First-principles data

Q: What does r2SCAN give for a Ga atom (neighbours O at 1.79, 1.83 and 1.88 Å; H at 1.57 Å; nearest metal Ga at 3.00 Å; 1.57 Å from the defect) at interstitial H (charge -1; as H on metal; nearest metals Ga at 1.6 Å, In at 2.3 Å, Zn at 2.7 Å, Ga at 3.0 Å and Ga at 3.0 Å) in amorphous InGaZnO4 of low density (4.75 g/cm³) (remark: such values missed their lab check; a learned potential made the glass; usually not the lowest form at this charge; includes a lasting rearrangement of the glass)?
A: The ⁷¹Ga QCC (C_Q) is 21.7 MHz and the η_Q is 0.81.